First-principles data

Q: What does r2SCAN meta-GGA give for an O atom (bonded to 1 In, 1 Ga and 1 Zn at 1.83 to 2.18 Å) in amorphous In-Ga-Zn oxide (In:Ga:Zn = 2:2:1) (defect-free, quenched sample 8) (remark: such values missed their lab check; a learned potential made the glass; the sign means little, as η is near 1)?
A: The quadrupole coupling C_Q of ¹⁷O is -3.01 MHz and the field-gradient asymmetry η is 0.90.

Q: What does r²SCAN+rVV10 give for yttrium- and tantalum-codoped Hf0.5Zr0.5O2, space group Pbcn (No. 60), cation-site fractions 6.25% Y and 6.25% Ta (fully relaxed, single Hf14Zr14Y2Ta2O64 SQS)?
A: The effective coordination number of Y is 5.9, the mean bond length of Y is 2.226 Å, the effective coordination number of Hf is 5.8, the mean bond length of Hf is 2.080 Å, the effective coordination number of Zr is 5.8 and the mean bond length of Zr is 2.095 Å.

Q: What does r²SCAN on HSE06 geometries give for a vacancy of O in alpha-quartz GeO2 [P3121] (charge +1, spin 1/2, about C1 symmetry, nucleus: Ge with 4 O at 1.74 to 1.75 Å, 3.18 Å from the atom with the most spin) (remark: this charge is never the stable one)?
A: The quadrupole coupling eQVzz/h of ⁷³Ge is 7.89 MHz and the net spin on the atom (in its Voronoi cell) is 0.014 electrons.

Task: estimate the PBEsol + Boltzmann transport with a constant mean free path result for hcp Pb (geometry optimized at the r²SCAN level) (remark: not checked against measurements).
Answer: transverse orbital magnetoresistance Δρ/ρ (averaged over three axes, with field times mean free path at 100 T nm) 1.4 %, transverse orbital magnetoresistance Δρ/ρ (averaged over three axes, with field times mean free path at 1000 T nm) 28 %, longitudinal orbital magnetoresistance Δρ/ρ (averaged over three axes, with field times mean free path at 100 T nm) 0.77 % and longitudinal orbital magnetoresistance Δρ/ρ (averaged over three axes, with field times mean free path at 1000 T nm) 13 %

Q: What does rev-vdW-DF2 give for the band of the antisymmetric deformation of CH3 bonded to three Ru (the higher in wavenumber of 2 such; one mode per cell) at the reacting site before the step Me* + H* → CH4 (earlier: CH4 dissociates at a bond to H) on bare Ru(0001) surface (1.0 nm² supercell) (remark: not checked against measurements)?
A: The infrared intensity (per cell, field normal to the surface) is 0.5 km/mol.

Task: estimate the transition-state theory on r²SCAN+rVV10 result for MoCl5 adsorbed on a full inhibitor layer of acetylacetone (enol) (bound by Hacac + OH* → C5H7O2* + H2O; 3.0 per nm²), less one molecule per cell, on hydroxylated monoclinic ZrO2(-111) with 4.5 bridging OH nm⁻² (1.33 nm² surface unit cell) (remark: not checked against measurements; the reference layer relaxed to a lower form; with estimated vibrations).
Answer: Arrhenius activation energy of molecular desorption (400 °C) 0.63 eV, log10 of the prefactor of molecular desorption in s⁻¹ (400 °C) 16.5, log10 of the rate constant of molecular desorption in s⁻¹ (250 °C) 10.4, log10 of the rate constant of molecular desorption in s⁻¹ (400 °C) 11.8 and log10 of the rate constant of molecular desorption in s⁻¹ (550 °C) 12.7

Task: estimate the rev-vdW-DF2//r²SCAN+rVV10 result for the reaction F(g) → F(surface) on F-adsorbed diamond(100) (θ = 2.0 F/nm², clean starting surface: 2×1, symmetric dimers) (surface unit cell of 1.01 nm²) (remark: r2SCAN+rVV10 missed its lab check on metals; r2SCAN+rVV10's magnetism here may be an artefact).
Answer: mean reaction energy (from zero up to this coverage) -4.95 eV

Task: estimate the rev-vdW-DF2 result for Ni(iPr-amd)2 adsorbed on Al/Ni-terminated NiAl(110) precovered with 8.5 H per nm² (1.64 nm² cell, iPr-amd: N,N'-diisopropylacetamidinate).
Answer: net Bader charge on the adsorbate -0.34 e, work function change on adsorption -1.62 eV and highest harmonic wavenumber of the adsorbate 3056 cm-1